| compound | space group | system | functional | result | lab value |
|---|---|---|---|---|---|
| palladium | - | under 20 GPa pressure | DFT (LDA) | calculated Eg 0.00 eV | Pd (Fm-3m) at ambient pressure: band gap = 0 eV (a metal, no gap) |
| trigonal scandium copper aluminum oxide (ScCu₂AlO₄) | P3̄m1 | - | DFT-PBE | formation enthalpy -2.14 eV atom⁻¹ | - |